Electrons in antifluorite Na2S (space group Fm-3m) was studied in HSE06 with spin–orbit coupling, where its thermopower at 300 K for a doping level of 1e+18 cm⁻³ equals -342 uV/K, its thermopower at 300 K for a doping level of 1e+19 cm⁻³ equals -159 uV/K and its thermopower at 300 K for a doping level of 1e+20 cm⁻³ equals -44 uV/K.
Within HSE06 with spin–orbit coupling, conduction electrons in åkermanite (Ca₂MgSi₂O₇) is found to have a thermopower at 300 K for a doping level of 1e+18 cm⁻³ of -399 uV/K, a thermopower at 300 K for a doping level of 1e+19 cm⁻³ of -209 uV/K and a thermopower at 300 K for a doping level of 1e+20 cm⁻³ of -67 uV/K.